| formula | space group | case | functional | remark | result |
|---|---|---|---|---|---|
| (0001) Ru3Co surface | P63/mmc, hexagonal | d_slab = 8.3 Å | GGA-PBEsol | - | mean nearest-neighbor separation 2.511 angstrom; film thickness measured between the outermost atomic centers 6.162 angstrom; minimum distance between any two atoms 2.476 angstrom |
| (1 1 0) W5As4 surface | I4/m, tetragonal | d_slab = 13.6 Å | r2SCAN+SOC | - | N(E) within ~0.2 eV of EF 0.513 states/eV per atom |
| CuZnAs | F-43m, cubic | - | r2SCAN meta-GGA | - | cell volume per atom 15.9 Å^3/atom |
| ZrSnPtS6 | Cm, monoclinic | sheet, number of layers: 2 | rVV10 | - | calculated energy gap 1.15 eV |
| AgInGeO4 | I-4, tetragonal | - | SOGGA | doubtful | direction-averaged optical dielectric constant 4.274; long-wavelength refractive index n∞ averaged over polarisation directions 2.067 |
| Sc3InGa2N6 | Pm, monoclinic | - | PBE0 | - | calculated max. energy gap near EF 2.613 eV; calculated highest occupied to lowest unoccupied eigenvalue gap 2.613 eV |
| (0 0 1) Nb2Sn3 surface | Cmce, orthorhombic | d_slab = 10.6 Å | WC | - | E_vac − EF 4.10 eV |
| NbCu2 | Immm | - | BEEF-vdW | - | N(E) within ~0.4 eV of EF 0.590 states/eV per atom |